cubic diamond (C), O–vacancy pair (O_C–V_C), M_tot = 2 μ_B at q = 0, M_tot = 3 μ_B at q = -1 by DD-r²SCAN (remark: the spin is unsure) => charge-state transition level (0/1−) referenced to the VBM 2.91 eV, charge-state transition level (0/1−) under the CBM 2.67 eV
O adatom on free-standing monolayer SnO by r²SCAN+rVV10 (remark: at one charge the adatom has sunk in, nearly as a split interstitial; one charge is never the lowest in HSE06 (negative U); such values missed their lab check) => charge-state transition level (1−/2−) referenced to the VBM 2.18 eV, charge-state transition level (1−/2−) under the CBM 1.24 eV, defect level ε(-1/-2) with respect to the vacuum level -3.67 eV
rhombohedral YOF, F-site Br by DD-RSH-CAM (remark: a charge may not be stable; the carriers may be the host's own; the host's gap may be too wide) => charge-state transition level (2+/1+) referenced to the VBM 2.09 eV, charge-state transition level (2+/1+) under the CBM 6.43 eV
Ga₇AlAs₈ (F-43m, no. 216), Si interstitial, chemically ordered alloy by DD-RSH-CAM (remark: a lower state may be missing; spin-orbit coupling matters here, and is left out; this method missed its lab check) => charge-state transition level (2+/0) referenced to the VBM 1.02 eV, charge-state transition level (2+/0) under the CBM 0.69 eV
4H-SiC, vacancy–H complex (V_Si–Hᵢ), global-minimum configuration found for each charge state by hybrid DFT (HSE06) (remark: the spin is unsure; not checked against measurements) => charge-state transition level (0/1−) referenced to the VBM 1.43 eV, linear pressure coefficient of ε(0/-1) − E_VBM -6 meV/GPa, pressure coefficient of EC − ε(0/-1) 9 meV/GPa
HfZrO₄ (P-1, no. 2), Hf-site Pd, chemically ordered alloy by hybrid DFT (HSE06) (remark: less sure for a partly filled d or f shell; the host's gap may be too narrow) => charge-state transition level (2−/3−) referenced to the VBM 4.24 eV, charge-state transition level (2−/3−) under the CBM 1.21 eV, charge-state transition level (3−/4−) referenced to the VBM 5.12 eV, charge-state transition level (3−/4−) under the CBM 0.33 eV
zircon-type HfSiO₄, Si-site Er by hybrid DFT (HSE06) (remark: the carriers may be the host's own; a charge may not be stable; the host's gap may be too narrow; not checked against measurements; 4f levels left out) => charge-state transition level (3+/2+) referenced to the VBM 0.39 eV, charge-state transition level (3+/2+) under the CBM 6.86 eV
Si, Pt–Sb complex (Pt_Si–Sb_Si), M_tot = 1 μ_B at q = 0, M_tot = 0 μ_B at q = -1 by DFT (r2SCAN) (remark: the spin is unsure; this method missed its lab check) => charge-state transition level (0/1−) referenced to the VBM 0.73 eV, charge-state transition level (0/1−) under the CBM 0.04 eV
baddeleyite (ZrO₂), Zr-site Pb, M_tot = 1 μ_B at q = +1, M_tot = 0 μ_B at q = 0 by HISS (remark: the host itself traps this carrier about as well; this method missed its lab check) => charge-state transition level (1+/0) referenced to the VBM 0.79 eV, charge-state transition level (1+/0) under the CBM 5.34 eV
rutile SnO2 (P42/mnm), S on O's site, net spin 1 μB at charge +5 and 0 μB at charge +4 by HISS (remark: one charge is never the lowest (negative U); the same atoms are lower as another defect; it has rearranged away from the named sites; an unsure charge correction; this method missed its lab check) => charge-state transition level (5+/4+) referenced to the VBM 1.11 eV, charge-state transition level (5+/4+) under the CBM 2.94 eV
cubic Sc2O3 (Ia-3), Au on Sc's site, on the 24d site with 6 O neighbours at a mean 2.12 Å by G₀W₀@r²SCAN + r²SCAN relaxation energies (remark: spin-orbit coupling matters here, and is left out; less sure for a partly filled d or f shell; the host's gap may be too narrow; not converged with the cell's size; not checked against measurements) => charge-state transition level (0/2−) referenced to the VBM 3.18 eV
Co_i in amorphous Y₂O₃, most stable site in each amorphous cell, cell-averaged by HSE06 on r²SCAN geometries (remark: not checked against measurements; a learned potential made the glass) => charge-state transition level (3+/2+) referenced to the VBM 1.38 eV, charge-state transition level (2+/1+) referenced to the VBM 3.01 eV, charge-state transition level (1+/0) referenced to the VBM 4.07 eV
cristobalite-like GeSe₂ (I-42d, no. 122), Ge-site La by DD-RSH-CAM (remark: less sure for a partly filled d or f shell; this method missed its lab check) => charge-state transition level (1+/1−) referenced to the VBM 1.18 eV, charge-state transition level (1+/1−) under the CBM 1.67 eV
ZnSe, zinc divacancy (V_Zn–V_Zn), global-minimum configuration found for each charge state by DD-r²SCAN (remark: the pair may not be bound; not checked against measurements) => charge-state transition level (2−/3−) referenced to the VBM 1.54 eV, linear pressure coefficient of ε(-2/-3) − E_VBM -33 meV/GPa, pressure coefficient of EC − ε(-2/-3) 103 meV/GPa
zinc-blende CdS (F-43m), Bi on S's site by r²SCAN with HSE06 band edges (remark: spin-orbit coupling matters here, and is left out; this method missed its lab check) => charge-state transition level (1+/0) referenced to the VBM 1.01 eV, charge-state transition level (1+/0) under the CBM 1.10 eV, charge-state transition level (0/1−) referenced to the VBM 1.58 eV, charge-state transition level (0/1−) under the CBM 0.53 eV
GaN, Fe–N complex (Fe_Ga–Nᵢ), spin magnetic moments of 3 and 4 μB in charge states +1 and 0, respectively, metastable in charge state +1 by DFT (r2SCAN) (remark: may be a broken-symmetry spin state; this method missed its lab check) => charge-state transition level (1+/0) referenced to the VBM 0.96 eV, charge-state transition level (1+/0) under the CBM 1.40 eV
interstitial B inside the layer in free-standing monolayer 1T-SnS2 by hybrid DFT (HSE06) (remark: depends on the cell's size; such values missed their lab check) => charge-state transition level (1+/0) referenced to the VBM 2.03 eV, charge-state transition level (1+/0) under the CBM 0.49 eV, defect level ε(+1/0) with respect to the vacuum level -5.41 eV, charge-state transition level (0/1−) referenced to the VBM 2.59 eV, charge-state transition level (0/1−) under the CBM -0.07 eV, defect level ε(0/-1) with respect to the vacuum level -4.85 eV
ScAl7N8 (Cm), interstitial Pd, an ordered alloy by G₀W₀@r²SCAN + r²SCAN relaxation energies (remark: a lower state may be missing; not converged with the cell's size; less sure for a partly filled d or f shell; the host's gap may be too narrow; not checked against measurements) => charge-state transition level (1+/0) referenced to the VBM 1.87 eV
Ga₃AlP₄ (P-43m, no. 215), Ar interstitial, chemically ordered alloy by DD-RSH-CAM (remark: the carriers may be the host's own; a lower state may be missing; this method missed its lab check) => charge-state transition level (2+/0) referenced to the VBM 0.69 eV, charge-state transition level (2+/0) under the CBM 1.69 eV
YAl₃N₄ (Cm, no. 8), Al-site Pd, chemically ordered alloy, 2a site, 4 N neighbors, mean bond length 1.95 Å by r²SCAN with HSE06 band edges (remark: less sure for a partly filled d or f shell; a charge may not be stable; the host's gap may be too narrow) => charge-state transition level (2+/1+) referenced to the VBM 0.91 eV, charge-state transition level (2+/1+) under the CBM 2.80 eV, charge-state transition level (1+/0) referenced to the VBM 1.00 eV, charge-state transition level (1+/0) under the CBM 2.71 eV
vacancy of In beside an adatom of H in free-standing monolayer InSe by dielectric-dependent range-separated hybrid r²SCAN (remark: a lower state was found; such values missed their lab check) => charge-state transition level (2+/0) referenced to the VBM 0.59 eV, charge-state transition level (2+/0) under the CBM 2.59 eV, defect level ε(+2/0) with respect to the vacuum level -6.36 eV
Si_Ge in free-standing puckered monolayer GeSe by r²SCAN+rVV10 (remark: one charge is never the lowest in HSE06 (negative U); such values missed their lab check) => charge-state transition level (0/1−) referenced to the VBM 1.89 eV, charge-state transition level (0/1−) under the CBM -0.28 eV, defect level ε(0/-1) with respect to the vacuum level -3.10 eV
ZrSiO4 (I41/amd), N on O's site, net spin 0 μB at charge +5 and 1 μB at charge +4, in a metastable form at charge +4 by hybrid DFT (HSE06) (remark: it has rearranged away from the named sites; the same atoms are lower as another defect; an unsure charge correction) => charge-state transition level (5+/4+) referenced to the VBM 2.18 eV, charge-state transition level (5+/4+) under the CBM 4.28 eV
rhombohedral LaAlO₃ (R-3c, no. 167), Mo interstitial by hybrid DFT (HSE06) (remark: a lower state may be missing; less sure for a partly filled d or f shell; r2SCAN misplaces the host's 4f levels; a charge may not be stable; the host's gap may be too narrow; this method missed its lab check) => charge-state transition level (1−/2−) referenced to the VBM 5.41 eV, charge-state transition level (1−/2−) under the CBM 0.07 eV